Computed values

Zn monomer on Ag(111) / r2SCAN+rVV10 (remark: this method missed its lab check on metal adatoms) / adatom binding energy relative to the free atom (negative = bound) -1.082 eV
single Mn adatom on monolayer h-BN under 1.5% of biaxial tension / r2SCAN+rVV10 (remark: this method missed its lab check on metal adatoms) / adatom binding energy relative to the free atom (negative = bound) -0.164 eV
isolated Co atom on Cu(100) precovered with 1/4 monolayer of O / DFT (PBEsol) (remark: the same calculation in r2SCAN+rVV10 missed its lab check on metal adatoms; the added element's arrangement is assumed) / adatom binding energy relative to the free atom (negative = bound) -4.701 eV
one adsorbed Au atom on the bare (110) surface of NiAl / rev-vdW-DF2 (remark: the same calculation in r2SCAN+rVV10 missed its lab check on metal adatoms) / adatom binding energy relative to the free atom (negative = bound) -3.311 eV
individual manganese atom adsorbed on the (0001) surface of ruthenium under an equibiaxial compressive strain of 1.5% / DFT (PBEsol) (remark: the same calculation in r2SCAN+rVV10 missed its lab check on metal adatoms) / adatom binding energy relative to the free atom (negative = bound) -3.932 eV
Ti monomer on Ta(100) / r2SCAN+rVV10 (remark: this method missed its lab check on metal adatoms) / adatom binding energy relative to the free atom (negative = bound) -4.562 eV
single Y adatom on the bare Ti termination of TiN(111) / r2SCAN+rVV10 (remark: this method missed its lab check on metal adatoms; the program warned about an electronic state; the slab's magnetism may be an artefact) / adatom binding energy relative to the free atom (negative = bound) -4.721 eV
a single Ir adatom on monolayer WS2 / DFT (PBEsol) (remark: the same calculation in r2SCAN+rVV10 missed its lab check on metal adatoms) / adatom binding energy relative to the free atom (negative = bound) -3.744 eV